Computed values

formula & case & functional & remark & O 1s binding energy shift in the initial-state approximation, relative to the O mean in the pristine film [eV] & O 1s BE shift (initial state only, same atom, defective minus pristine) [eV] \\
\hline
melt-quenched amorphous InGaZnO$_4$ (quench rate 270 K/ps) & O atom (bonded to 2 In and 2 Zn; 3.52 Å from the defect) at interstitial H (charge -1; as a hydroxyl; nearest metals Zn at 2.5 Å, Ga at 2.6 Å, Zn at 2.6 Å, Ga at 2.8 Å and In at 2.8 Å) & DFT (r2SCAN) & not checked against measurements; a learned potential made the glass; it may ionize in a larger cell; metals trap two of the electrons, and in HSE06 such forms are almost never as stable as charge +1; without the cell's charged background, about 0.2 eV higher per unit of positive charge; with the core hole its sign may differ & -0.13 & 0.11 \\